According to r²SCAN+rVV10, rock salt Zn0.67Mg0.33O with Zr on 4.17% of the cation sites and compensating vacancies on 4.17% of the cation sites (stress-free, one quasi-random Zn28Mg16Zr2O48 cell) has an effective coordination number (ECN) of O of 5.6 and a mean bond length around O of 2.112 Å.
At the r²SCAN+rVV10 level, t-phase HfO2 (space group P42/nmc) with 9.38 cation% Al and 9.38 cation% V (fully relaxed, single Hf26Al3V3O64 SQS) (remark: the tetragonal cell is distorted, and is tetragonal only on average) shows an effective coordination number (ECN) of O of 2.8 and a mean bond length around O of 2.028 Å.